Simulation summary

| Compound | Symmetry | Functional | DOS near EF (about ±0.2 eV) [states/eV per atom] |
|---|---|---|---|
| Mo2Si2C | P63/mmc, no. 194 | hybrid DFT (HSE06) | 0.387 |